Pb3SnRu2O9 (P4/mmm), +1.5% biaxial strain in the (001) plane; PET-OMat-S (machine-learned potential); strain energy 4.172 meV per atom; mean biaxial stress (tension positive) 3.278 GPa